At the r2SCAN level, Sc2ReOs4IrB2 (space group P4/mbm) (plane: (0 0 1), along: 1 0 0) shows an ideal shear strength of the (001) planes along a of 24.9 GPa and a shear strain at the peak stress of 19 %.
According to r2SCAN, Zr3Cd2B4 (space group R-3m) (plane: (0 0 1), along: 1 0 0) has an ideal shear strength of the (001) planes along a of 2.4 GPa and a shear strain at the peak stress of 5 %.
At the r2SCAN level, Mg3Hf5B8 (space group P-6m2) (plane: (0 0 1), along: 1 0 0) shows an ideal shear strength of the (001) planes along a of 2.5 GPa and a shear strain at the peak stress of 5 %.
At the r2SCAN level, NbBeB (space group P-6m2) (plane: (0 0 1), along: 1 0 0) shows an ideal shear strength of the (001) planes along a of 47.9 GPa and a shear strain at the peak stress of 30 %.
According to r2SCAN, VWB2 (space group I4_1md) (plane: (0 0 1), along: 1 0 0) has an ideal shear strength of the (001) planes along a of 37.6 GPa and a shear strain at the peak stress of 20 %.
According to r2SCAN, rutile-type TaO2 (plane: (0 0 1), along: 1 0 0) has an ideal shear strength of the (001) planes along a of 17.9 GPa and a shear strain at the peak stress of 18 %.
According to r2SCAN, ScTa2Os5B2 (space group P4/mbm) (plane: (0 0 1), along: 1 0 0) has an ideal shear strength of the (001) planes along a of 27.4 GPa and a shear strain at the peak stress of 22 %.
At the r2SCAN level, Ta3WBe5B3 (space group P-6m2) (plane: (0 0 1), along: 1 0 0) shows an ideal shear strength of the (001) planes along a of 46.7 GPa and a shear strain at the peak stress of 30 %.